Simulation summary

crystal & case & functional & Mo 3d5/2 BE (vs. E$_F$, one-point calibration to experiment) [eV] & XPS chemical shift of Mo 3d5/2 from the substrate component [eV] \\
\hline
clean Mo(110) & surface Mo atom (bonded to 10 Mo, and to N of the adsorbate; 0.1 Å above the adsorbate-free surface's top heavy atom; one of 3 alike) beside intact adsorbed NH, adsorption density 0.89 nm⁻² & PBEsol ΔSCF on r2SCAN+rVV10 geometries & 227.88 & -0.02 \\